Simulation summary

gaseous Si2H4, name: disilene
functional: G0W0@ωB97X-D3(BJ)//ωB97X-D3(BJ)
BE of occupied level 1 (levels counted from the highest, degeneracies grouped): 8.0 eV
BE of occupied level 2 (levels counted from the highest, degeneracies grouped): 11.9 eV
BE of occupied level 3 (levels counted from the highest, degeneracies grouped): 12.7 eV
BE of occupied level 4 (levels counted from the highest, degeneracies grouped): 13.4 eV
BE of occupied level 5 (levels counted from the highest, degeneracies grouped): 16.4 eV
BE of occupied level 6 (levels counted from the highest, degeneracies grouped): 18.4 eV

gaseous LuF3, name: lutetium trifluoride
functional: G0W0@ωB97X-D3(BJ)//ωB97X-D3(BJ)
remark: not checked against measurements
BE of occupied level 1 (levels counted from the highest, degeneracies grouped): 13.9 eV
BE of occupied level 2 (levels counted from the highest, degeneracies grouped): 14.0 eV
BE of occupied level 3 (levels counted from the highest, degeneracies grouped): 14.4 eV
BE of occupied level 4 (levels counted from the highest, degeneracies grouped): 14.9 eV
BE of occupied level 5 (levels counted from the highest, degeneracies grouped): 15.0 eV
BE of occupied level 6 (levels counted from the highest, degeneracies grouped): 17.3 eV

gaseous ZrOBr2, name: dibromooxozirconium
functional: G0W0@ωB97X-D3(BJ)//ωB97X-D3(BJ)
remark: not checked against measurements
BE of occupied level 1 (levels counted from the highest, degeneracies grouped): 10.9 eV
BE of occupied level 2 (levels counted from the highest, degeneracies grouped): 11.0 eV
BE of occupied level 3 (levels counted from the highest, degeneracies grouped): 11.3 eV
BE of occupied level 4 (levels counted from the highest, degeneracies grouped): 11.5 eV
BE of occupied level 5 (levels counted from the highest, degeneracies grouped): 12.5 eV
BE of occupied level 6 (levels counted from the highest, degeneracies grouped): 12.6 eV

gaseous GaCl3(AsH3), name: (arsine)trichlorogallium
functional: G0W0@ωB97X-D3(BJ)//ωB97X-D3(BJ)
BE of occupied level 1 (levels counted from the highest, degeneracies grouped): 11.2 eV

gaseous SbO(OH)2, name: dihydroxooxoantimony
functional: G0W0@ωB97X-D3(BJ)//ωB97X-D3(BJ)
remark: not checked against measurements
BE of occupied level 1 (levels counted from the highest, degeneracies grouped): 10.9 eV
BE of occupied level 2 (levels counted from the highest, degeneracies grouped): 11.6 eV
BE of occupied level 3 (levels counted from the highest, degeneracies grouped): 12.2 eV
BE of occupied level 4 (levels counted from the highest, degeneracies grouped): 12.6 eV
BE of occupied level 5 (levels counted from the highest, degeneracies grouped): 13.2 eV
BE of occupied level 6 (levels counted from the highest, degeneracies grouped): 13.6 eV

gaseous MnOCl2, name: dichlorooxomanganese
functional: G0W0@ωB97X-D3(BJ)//ωB97X-D3(BJ)
remark: not checked against measurements
BE of occupied level 1 (levels counted from the highest, degeneracies grouped): 11.2 eV
BE of occupied level 2 (levels counted from the highest, degeneracies grouped): 11.7 eV
BE of occupied level 3 (levels counted from the highest, degeneracies grouped): 11.9 eV
BE of occupied level 4 (levels counted from the highest, degeneracies grouped): 12.0 eV
BE of occupied level 5 (levels counted from the highest, degeneracies grouped): 12.4 eV
BE of occupied level 6 (levels counted from the highest, degeneracies grouped): 12.5 eV

gaseous InCl2(hfac), name: dichloro(hexafluoroacetylacetonato)indium
functional: G0W0@ωB97X-D3(BJ)//ωB97X-D3(BJ)
BE of occupied level 1 (levels counted from the highest, degeneracies grouped): 10.8 eV

gaseous FeH2(CO)2, name: dicarbonyldihydridoiron
functional: G0W0@ωB97X-D3(BJ)//ωB97X-D3(BJ)
remark: not checked against measurements
BE of occupied level 1 (levels counted from the highest, degeneracies grouped): 8.8 eV
BE of occupied level 2 (levels counted from the highest, degeneracies grouped): 8.9 eV
BE of occupied level 3 (levels counted from the highest, degeneracies grouped): 9.9 eV
BE of occupied level 4 (levels counted from the highest, degeneracies grouped): 10.4 eV
BE of occupied level 5 (levels counted from the highest, degeneracies grouped): 10.8 eV
BE of occupied level 6 (levels counted from the highest, degeneracies grouped): 11.4 eV

gaseous HfF4(PMe3), name: tetrafluoro(trimethylphosphine)hafnium
functional: G0W0@ωB97X-D3(BJ)//ωB97X-D3(BJ)
remark: not checked against measurements
BE of occupied level 1 (levels counted from the highest, degeneracies grouped): 10.2 eV
BE of occupied level 2 (levels counted from the highest, degeneracies grouped): 12.8 eV
BE of occupied level 3 (levels counted from the highest, degeneracies grouped): 13.8 eV
BE of occupied level 4 (levels counted from the highest, degeneracies grouped): 14.3 eV
BE of occupied level 5 (levels counted from the highest, degeneracies grouped): 14.6 eV
BE of occupied level 6 (levels counted from the highest, degeneracies grouped): 14.9 eV

gaseous P(SH)3, name: tris(sulfanyl)phosphine
functional: G0W0@ωB97X-D3(BJ)//ωB97X-D3(BJ)
BE of occupied level 1 (levels counted from the highest, degeneracies grouped): 8.9 eV
BE of occupied level 2 (levels counted from the highest, degeneracies grouped): 10.2 eV
BE of occupied level 3 (levels counted from the highest, degeneracies grouped): 10.6 eV
BE of occupied level 4 (levels counted from the highest, degeneracies grouped): 12.6 eV
BE of occupied level 5 (levels counted from the highest, degeneracies grouped): 14.6 eV
BE of occupied level 6 (levels counted from the highest, degeneracies grouped): 14.7 eV

gaseous NiCl2(SMe2), name: dichloro(dimethyl sulfide)nickel
functional: G0W0@ωB97X-D3(BJ)//ωB97X-D3(BJ)
remark: not checked against measurements
BE of occupied level 1 (levels counted from the highest, degeneracies grouped): 9.7 eV
BE of occupied level 2 (levels counted from the highest, degeneracies grouped): 10.1 eV
BE of occupied level 3 (levels counted from the highest, degeneracies grouped): 10.5 eV
BE of occupied level 4 (levels counted from the highest, degeneracies grouped): 10.8 eV
BE of occupied level 5 (levels counted from the highest, degeneracies grouped): 10.8 eV
BE of occupied level 6 (levels counted from the highest, degeneracies grouped): 11.1 eV

gaseous C2F2, name: difluoroacetylene
functional: G0W0@ωB97X-D3(BJ)//ωB97X-D3(BJ)
BE of occupied level 1 (levels counted from the highest, degeneracies grouped): 11.4 eV
BE of occupied level 2 (levels counted from the highest, degeneracies grouped): 17.9 eV
BE of occupied level 3 (levels counted from the highest, degeneracies grouped): 18.5 eV

gaseous Ir(iPr-amd)(C2H4), name: (N,N'-diisopropylacetamidinato)(ethylene)iridium
functional: G0W0@ωB97X-D3(BJ)//ωB97X-D3(BJ)
remark: not checked against measurements
BE of occupied level 1 (levels counted from the highest, degeneracies grouped): 6.4 eV
BE of occupied level 2 (levels counted from the highest, degeneracies grouped): 6.5 eV
BE of occupied level 3 (levels counted from the highest, degeneracies grouped): 7.5 eV
BE of occupied level 4 (levels counted from the highest, degeneracies grouped): 7.9 eV
BE of occupied level 5 (levels counted from the highest, degeneracies grouped): 8.7 eV
BE of occupied level 6 (levels counted from the highest, degeneracies grouped): 9.6 eV

gaseous Ta(OMe)2, name: dimethoxotantalum
functional: G0W0@ωB97X-D3(BJ)//ωB97X-D3(BJ)
remark: not checked against measurements; a ground state's spin is unsure
BE of occupied level 1 (levels counted from the highest, degeneracies grouped): 6.5 eV
BE of occupied level 2 (levels counted from the highest, degeneracies grouped): 7.1 eV
BE of occupied level 3 (levels counted from the highest, degeneracies grouped): 7.3 eV
BE of occupied level 4 (levels counted from the highest, degeneracies grouped): 10.9 eV
BE of occupied level 5 (levels counted from the highest, degeneracies grouped): 11.7 eV
BE of occupied level 6 (levels counted from the highest, degeneracies grouped): 14.9 eV

gaseous StBu, name: tert-butanethiyl radical
functional: G0W0@ωB97X-D3(BJ)//ωB97X-D3(BJ)
remark: not checked against measurements
BE of occupied level 1 (levels counted from the highest, degeneracies grouped): 9.0 eV
BE of occupied level 2 (levels counted from the highest, degeneracies grouped): 9.4 eV
BE of occupied level 3 (levels counted from the highest, degeneracies grouped): 10.5 eV
BE of occupied level 4 (levels counted from the highest, degeneracies grouped): 11.4 eV
BE of occupied level 5 (levels counted from the highest, degeneracies grouped): 11.7 eV
BE of occupied level 6 (levels counted from the highest, degeneracies grouped): 12.4 eV

gaseous GeMe3(CH2tBu), name: trimethyl(neopentyl)germane
functional: G0W0@ωB97X-D3(BJ)//ωB97X-D3(BJ)
BE of occupied level 1 (levels counted from the highest, degeneracies grouped): 9.8 eV
BE of occupied level 2 (levels counted from the highest, degeneracies grouped): 10.3 eV
BE of occupied level 3 (levels counted from the highest, degeneracies grouped): 11.5 eV
BE of occupied level 4 (levels counted from the highest, degeneracies grouped): 12.0 eV
BE of occupied level 5 (levels counted from the highest, degeneracies grouped): 12.9 eV
BE of occupied level 6 (levels counted from the highest, degeneracies grouped): 13.6 eV